Calculated properties

ordered Mg0.25Zn0.75Se [No. 121] was studied in HSE06, where its calculated electronic band gap equals 2.62 eV. Within HSE06, SrB4O6F2 [P-1] is found to have a calculated electronic band gap of 7.77 eV. Ba2 Ga1 In1 O5 [No. 74] was studied in HSE06, where its calculated electronic band gap equals 2.91 eV. Within HSE06, Ba3 P14 [No. 14] is found to have a calculated electronic band gap of 2.38 eV. Within r2SCAN+U, Na1 O4 V2 [No. 59] is found to have a calculated electronic band gap of 0.33 eV. Cu1 Fe1 O3 [No. 148] was studied in r2SCAN+U, where its calculated electronic band gap equals 0.73 eV. D022 TaNi3 [No. 139] was studied in r2SCAN, where its calculated electronic band gap equals 0.00 eV. C8 F12 Pt1 S4 [No. 14] was studied in G0W0 with spin-orbit coupling, where its calculated electronic band gap equals 2.81 eV. Within HSE06, Zn2Si2AsP3 [C2] is found to have a calculated electronic band gap of 1.89 eV. Cs1 Sb1 Se2 [No. 14] was studied in HSE06, where its calculated electronic band gap equals 1.92 eV. Within r2SCAN, Si2C6H18S [No. 15] is found to have a calculated electronic band gap of 4.96 eV. Within PBEsol, KCo2Se2 [I4/mmm] is found to have a calculated electronic band gap of 0.00 eV.